crystal, space group, case, functional, "E(lowest unoccupied d) − EC (G₀W₀/r²SCAN+U, with SOC) [eV]"
Ni₄SrO₈, No. 166, start: r²SCAN+U, spin-polarised G0W0@r2SCAN+U (with r2SCAN+U's spin-orbit coupling added), 0.00
VIn₃O₆, No. 148, start: r²SCAN+U, spin-polarised G0W0@r2SCAN+U (with r2SCAN+U's spin-orbit coupling added), 1.34